r2SCAN predicts that CdCu4Zr (#216) has a formation energy from the elements of -0.17 eV atom⁻¹.
r2SCAN+D4 predicts that As3F13 (P1) has a formation energy from the elements of -2.24 eV atom⁻¹.
r2SCAN+U predicts that CrLi2O3 (#12) has a formation energy from the elements of -2.16 eV atom⁻¹.
r2SCAN+rVV10 gives Br4LiSc (#13) a formation energy from the elements of -1.85 eV atom⁻¹.